{"compound": "MgMo₂Si₂(100) slab", "space_group": "P4/mbm", "system": "t_film = 6.6 Å", "method": "PBEsol+DMFT", "highest long-lived on-site d-electron moment in the paramagnetic (PM) phase [Bohr magnetons]": 0.359, "maximum short-time (τ = 0) d-shell moment [Bohr magnetons]": 1.827, "ratio of the quasiparticle effective mass to the band mass": 1.191}
{"compound": "BaO₈V₃", "space_group": "P2₁/m", "system": "S(O) center (site 3 of 6), sublattice concentration 1/32", "method": "PBEsol+DMFT", "highest long-lived on-site d-electron moment in the paramagnetic (PM) phase [Bohr magnetons]": 0.942, "maximum short-time (τ = 0) d-shell moment [Bohr magnetons]": 1.609}
{"compound": "NiS₆Ti₃", "space_group": "P3̄1c", "system": "Sn(Ni) center, sublattice concentration 1/4", "method": "PBEsol+DMFT", "highest long-lived on-site d-electron moment in the paramagnetic (PM) phase [Bohr magnetons]": 0.315, "maximum short-time (τ = 0) d-shell moment [Bohr magnetons]": 1.501}
{"compound": "N₆TiVW₄", "space_group": "Pm", "system": "Cᵢ× center, 24-atom simulation cell", "method": "PBEsol+DMFT", "highest long-lived on-site d-electron moment in the paramagnetic (PM) phase [Bohr magnetons]": 0.149, "maximum short-time (τ = 0) d-shell moment [Bohr magnetons]": 1.709}
{"compound": "Ba₂NRuZn", "space_group": "P4/mmm", "method": "PBEsol+DMFT", "highest long-lived on-site d-electron moment in the paramagnetic (PM) phase [Bohr magnetons]": 0.078, "maximum short-time (τ = 0) d-shell moment [Bohr magnetons]": 1.468}
{"compound": "Ag₂Cr₂Se₆Ti(101̄0) slab", "space_group": "P3̄1m", "system": "t_film = 5.4 Å", "method": "PBEsol+DMFT", "highest long-lived on-site d-electron moment in the paramagnetic (PM) phase [Bohr magnetons]": 2.258, "maximum short-time (τ = 0) d-shell moment [Bohr magnetons]": 2.835}
{"compound": "CdI2-type S₂Si", "system": "Fe(Si) center, sublattice concentration 1/9", "method": "PBEsol+DMFT", "highest long-lived on-site d-electron moment in the paramagnetic (PM) phase [Bohr magnetons]": 2.169, "maximum short-time (τ = 0) d-shell moment [Bohr magnetons]": 2.505}
{"compound": "FeMnNiPd", "space_group": "P3m1", "system": "Pt(Ni) center, 25% Pt doping", "method": "PBEsol+DMFT", "highest long-lived on-site d-electron moment in the paramagnetic (PM) phase [Bohr magnetons]": 1.126, "maximum short-time (τ = 0) d-shell moment [Bohr magnetons]": 2.442}
{"compound": "CNTi₂", "space_group": "P3m1", "method": "PBEsol+DMFT", "highest long-lived on-site d-electron moment in the paramagnetic (PM) phase [Bohr magnetons]": 0.092, "maximum short-time (τ = 0) d-shell moment [Bohr magnetons]": 1.503}
{"compound": "FeAl", "space_group": "Pm-3m", "system": "Pt substituting for Al, 1 in 16", "method": "PBEsol+DMFT", "highest long-lived on-site d-electron moment in the paramagnetic (PM) phase [Bohr magnetons]": 0.650, "maximum short-time (τ = 0) d-shell moment [Bohr magnetons]": 1.762}
{"compound": "Co₅Cu₂", "space_group": "C2/m", "method": "PBEsol+DMFT", "highest long-lived on-site d-electron moment in the paramagnetic (PM) phase [Bohr magnetons]": 0.857, "maximum short-time (τ = 0) d-shell moment [Bohr magnetons]": 1.615, "ratio of the quasiparticle effective mass to the band mass": 2.296}
{"compound": "NTaV₂(010) slab", "space_group": "C2/m", "system": "t_film = 8.7 Å", "method": "PBEsol+DMFT", "highest long-lived on-site d-electron moment in the paramagnetic (PM) phase [Bohr magnetons]": 0.275, "maximum short-time (τ = 0) d-shell moment [Bohr magnetons]": 1.865, "ratio of the quasiparticle effective mass to the band mass": 1.242}
{"compound": "ordered Ba₀.₅Sr₀.₅LaNiO₄", "space_group": "Amm2", "method": "PBEsol+DMFT", "highest long-lived on-site d-electron moment in the paramagnetic (PM) phase [Bohr magnetons]": 0.955, "maximum short-time (τ = 0) d-shell moment [Bohr magnetons]": 1.468, "ratio of the quasiparticle effective mass to the band mass": 3.364}
{"compound": "C₃NbTaW₂", "space_group": "R3m", "system": "V(Ta)× center, 28-atom simulation cell", "method": "PBEsol+DMFT", "highest long-lived on-site d-electron moment in the paramagnetic (PM) phase [Bohr magnetons]": 0.055, "maximum short-time (τ = 0) d-shell moment [Bohr magnetons]": 1.689}
{"compound": "Al₂FeMn(100) slab", "space_group": "I4̄m2", "system": "t_film = 5.4 Å", "method": "PBEsol+DMFT", "highest long-lived on-site d-electron moment in the paramagnetic (PM) phase [Bohr magnetons]": 3.483, "maximum short-time (τ = 0) d-shell moment [Bohr magnetons]": 3.624}
{"compound": "CoFe₃Ge₆Mn₆", "space_group": "P312", "method": "PBEsol+DMFT", "highest long-lived on-site d-electron moment in the paramagnetic (PM) phase [Bohr magnetons]": 2.699, "maximum short-time (τ = 0) d-shell moment [Bohr magnetons]": 3.084}
{"compound": "Heusler Co₂FeSi", "system": "Cd(Fe) center, sublattice concentration 1/8", "method": "PBEsol+DMFT", "highest long-lived on-site d-electron moment in the paramagnetic (PM) phase [Bohr magnetons]": 2.495, "maximum short-time (τ = 0) d-shell moment [Bohr magnetons]": 2.703}
{"compound": "Cu₈Fe", "space_group": "I4/mmm", "method": "PBEsol+DMFT", "remark": "not the ground state", "highest long-lived on-site d-electron moment in the paramagnetic (PM) phase [Bohr magnetons]": 2.415, "maximum short-time (τ = 0) d-shell moment [Bohr magnetons]": 2.611}
{"compound": "Ba₃Hf₂MnO₉", "space_group": "P3̄m1", "method": "PBEsol+DMFT", "highest long-lived on-site d-electron moment in the paramagnetic (PM) phase [Bohr magnetons]": 2.978, "maximum short-time (τ = 0) d-shell moment [Bohr magnetons]": 3.179}
{"compound": "C₄HgMnN₄S₄", "space_group": "P1", "system": "V(N)× center, 28-atom simulation cell", "method": "PBEsol+DMFT", "highest long-lived on-site d-electron moment in the paramagnetic (PM) phase [Bohr magnetons]": 4.708, "maximum short-time (τ = 0) d-shell moment [Bohr magnetons]": 4.740}
{"compound": "MgO₆RhSr₂(100) slab", "space_group": "I4/m", "system": "t_film = 5.5 Å", "method": "PBEsol+DMFT", "remark": "not the ground state", "highest long-lived on-site d-electron moment in the paramagnetic (PM) phase [Bohr magnetons]": 0.765, "maximum short-time (τ = 0) d-shell moment [Bohr magnetons]": 1.588}
{"compound": "CuMnSeTe", "space_group": "Cm", "system": "neutral Mn vacancy, 32-atom cell", "method": "PBEsol+DMFT", "highest long-lived on-site d-electron moment in the paramagnetic (PM) phase [Bohr magnetons]": 4.279, "maximum short-time (τ = 0) d-shell moment [Bohr magnetons]": 4.346}
{"compound": "tetragonal perovskite F₃KMn", "space_group": "I4/mcm", "system": "Au(Mn) center, sublattice concentration 1/8", "method": "PBEsol+DMFT", "highest long-lived on-site d-electron moment in the paramagnetic (PM) phase [Bohr magnetons]": 4.913, "maximum short-time (τ = 0) d-shell moment [Bohr magnetons]": 4.922}
{"compound": "AgCoNbRu", "space_group": "Pmmm", "method": "PBEsol+DMFT", "highest long-lived on-site d-electron moment in the paramagnetic (PM) phase [Bohr magnetons]": 0.602, "maximum short-time (τ = 0) d-shell moment [Bohr magnetons]": 1.730}